{"compound": "monoclinic (P21/c) ZrO2 with S on 1.56% of the anion sites", "system": "stress-free, Zr32O63S cell", "method": "LDA", "⟨ε^S⟩, static relative permittivity": 20.3, "lowest principal static κ at fixed strain": 16.5, "intermediate principal component of the static permittivity tensor (clamped)": 21.0, "largest principal low-frequency dielectric constant, clamped (fixed strain)": 23.4}
{"compound": "anatase TiO2 with 4 Ti replaced by V and 1 Ti vacancy per 12 f.u.", "system": "lowest arrangement found, stress-free, space group P1, the ideal anatase cell's axes a ≤ b, single domain at 0 K and fixed strain", "method": "GGA-PBEsol", "remark": "the same calculation in r2SCAN+rVV10 missed its lab check; the cell is polar, so this may be a frozen ferroelectric's response", "isotropic average of the static dielectric tensor": 51.8, "static dielectric constant along a": 77.8, "static εr along b": 49.5, "static dielectric constant along c": 28.2}